First-principles data

Compound & Symmetry & Functional & Result \\
\hline
hafnium tungsten iron boride (Hf$_2$WFe$_5$B$_2$) & P4/mbm, no. 127 & r2SCAN & 2p orbital population per B atom (occupied states) 2.7; centre of gravity of the occupied B 2p states with respect to the Fermi energy -4.20 eV \\
C$_{20}$H$_{22}$Mo$_2$N$_2$O$_8$ & P$\bar{1}$, no. 2 & HSE06 & computed minimum direct band gap 1.24 eV; computed band gap including spin-orbit coupling 1.22 eV \\
Pd-Pt-Cu compound Pd$_{12}$Pt$_3$Cu & P4/mmm, no. 123 & r2SCAN & E$_{form}$ -0.03 eV/atom \\
La-Pd-Zn compound La$_2$PdZn$_3$ & Pmm2, no. 25 & r2SCAN & ρλ figure of merit along the worst transport axis 24.2 ×10⁻¹⁶ Ω m² \\